Computed values

Formula  Symmetry  System  Method  Remark  Result  experiment
Ag3Au2CuSn6  R-3, no. 148  -  PET-OMAD-S (machine-learned potential)  -  energy of formation -0.08 eV per atom  -
TiNbSi4  F222, no. 22  -  PBEsol  -  volume 14.1 Å³ per atom  -
SrCu2O3  Cmmm, no. 65  -  PBEsol  -  energy of formation -1.37 eV per atom  -
delta′-NbN  P6_3/mmc, no. 194  -  PBEsol  -  density of states within about 0.2 eV of the Fermi level 0.207 states/eV per atom; mean Fermi velocity 4.554 10⁵ m/s  -
WMoSi4  Pmmn, no. 59  (010) surface, thickness t = 3.9 Å  PBE  -  surface energy 2.34 J/m²  -
Ga5Al3As8  P3m1  neutral Ga vacancy (site 4 of 5), 48-atom cell  PBEsol  -  largest spin moment on one atom 0.110 μB  -
Al2AsP  P-4m2, no. 115  -  PBE  -  volume 22.1 Å³ per atom  -
WP2  Cmc21  (010) surface, 22.3 Å film  AM05  -  density of states within about 0.2 eV of the Fermi level 0.301 states/eV per atom  -
MnP-type RhGe  -  (001) surface, thickness t = 9.7 Å  PBE  -  work function 4.53 eV  -
SiC  P3m1, no. 156  -  HSEsol  -  calculated widest gap near the Fermi level 2.608 eV; calculated gap between filled and empty levels 2.608 eV  SiC (4H, P63mc): band gap = 3.23 eV (indirect)
MgIn2HfO6  P-3m1, no. 164  substitutional Sb impurity at the Mg site, on 1 of 4 sublattice sites  r2SCAN  -  lattice constant a 3.503 Å; lattice constant c 12.17 Å; mean distance from the doped site to its 6 nearest neighbours 2.341 Å; change in volume per atom 2.119 %  -
TiRuSi  Pnma, no. 62  substitutional Al impurity at the Si site, 12.5% Al substitution  PBE  -  lattice constant a 6.111 Å; lattice constant b 4.037 Å; lattice constant c 7.163 Å; mean distance from the doped site to its 9 nearest neighbours 2.659 Å; change in volume per atom 1.056 %  -
2H-TaS2  P63/mmc  neutral S vacancy, 24-atom cell  PBE+D3(BJ)  doubtful  density of states within about 0.4 eV of the Fermi level 0.493 states/eV per atom  -
YRh3B  R-3m, no. 166  substitutional Zr impurity at the Y site, on 1 of 7 sublattice sites  PBEsol  -  lattice constant a 5.857 Å; lattice constant c 7.170 Å; mean distance from the doped site to its 12 nearest neighbours 2.866 Å; change in volume per atom -0.604 %  -
PdSe2  Pbca, no. 61  neutral Se vacancy, 24-atom simulation cell  r2SCAN+rVV10  -  mean outward shift of the defect site's first shell of neighbours -0.001 Å; largest shift of a host atom 0.143 Å  -
MgZnGe2O6  C2/c, no. 15  -  PBE  -  mean electron mass 0.31 electron masses  -
bct C  I4/mmm, no. 139  neutral F in an interstitial position, 32-atom simulation cell  HSE06  doubtful: the moment doesn't fit the electron count, so bands are partly filled on this k-mesh  calculated widest gap near the Fermi level 2.548 eV; calculated gap between filled and empty levels 0.000 eV; net spin moment of the cell 0.750 μB; largest spin moment on one atom 0.124 μB  undoped C (diamond, Fd-3m): band gap = 5.6 eV (300 K)
PtCdPb  P4/nmm, no. 129  (100) surface, thickness t = 7.1 Å  SevenNet-l3i5 (machine-learned potential)  -  surface energy 0.46 J/m²  -
In2Te3  -  ultrathin sheet  PBE  -  lattice constant a 4.275 Å; mean distance to the nearest neighbour 2.957 Å; height between the outermost atoms 7.080 Å; mean distance from Te to its 3 nearest neighbours 2.996 Å  -
RuCoPtNi  P4mm, no. 99  (110) surface, thickness t = 5.6 Å  MACE-MPA-0 (machine-learned potential)  -  surface energy 2.31 J/m²  -
HgPbSTe  R3m, no. 160  (11-20) surface, thickness t = 7.2 Å  PBEsol  -  ionization potential 5.04 eV  -
TaWSSe3  P3m1  Bi substituting for Se (site 2 of 3), 1 in 12  PBE+D3(BJ)  -  lattice constant a 3.283 Å; lattice constant c 12.95 Å; mean distance from the doped site to its 3 nearest neighbours 3.027 Å; change in volume per atom 1.213 %  -
MoSeTe  R3m, no. 160  ultrathin sheet, 4-layer  PBE+D3(BJ)  doubtful  work function 5.39 eV  -
BN  P-6m2, no. 187  substitutional C impurity at the N site (site 1 of 2), on 1 of 24 sublattice sites  r2SCAN+rVV10  -  net spin moment of the cell 1 μB; largest spin moment on one atom 0.231 μB  -
TaReSi4  C2/m  (100) surface, 4.0 Å film  PBE  -  mean distance to the nearest neighbour 2.567 Å; distance between the film's outermost nuclei 2.541 Å; shortest distance between two atoms 2.539 Å  -
PbSnI6  R3, no. 146  -  PBE+D3(BJ)  -  volume 40.8 Å³ per atom  -
Cu2ZnO4  Fddd, no. 70  substitutional Ga impurity at the Zn site, on 1 of 4 sublattice sites  PBEsol  -  calculated widest gap near the Fermi level 0.240 eV; calculated gap between filled and empty levels 0.000 eV  -
bridgmanite (MgSiO3)  -  -  LDA  -  energy of formation -3.02 eV per atom  formation enthalpy = -1445.1 kJ/mol (perovskite, 298.15 K)
Al5P4As  I-4, no. 82  (100) surface, thickness t = 13.2 Å  LDA  -  electron affinity 4.63 eV  -
Fe2Co4Ni  -  thin film exposing the (100) face, slab thickness of about 10 Å, indexed in the ordered cell, Co atoms nearest the surface replaced with Ir  PBEsol  -  mean distance to the nearest neighbour 2.434 Å; height between the outermost atoms 9.386 Å; distance from a replaced site to the nearest atom of the rest of the film 2.476 Å  -
Si2CGe  P3m1  -  PBE  -  density of states within about 0.4 eV of the Fermi level 0.239 states/eV per atom  -
GeSi7  P3m1, no. 156  -  HSE06  -  calculated widest gap near the Fermi level 0.972 eV; calculated gap between filled and empty levels 0.972 eV  -